DFT results

We ran DFT-LDA on SrAs2Se3S (P1) (P1 atomic arrangement with 36% mixed pairs) (remark: doubtful: it includes the strain energy of another functional's geometry) and found that its energy relative to the P1 ordering with 54% unlike pairs is 17.42 meV/atom.
We ran MACE-MPA-0 (machine-learned potential) on Si4AsN3O2 (P1) (P1 atomic arrangement with 42% mixed pairs) and found that its energy relative to the P1 ordering with 54% unlike pairs is -28.85 meV/atom.